Simulation summary

Mg₂YPO₆ [R3] / LDA / me* 1.22 m_e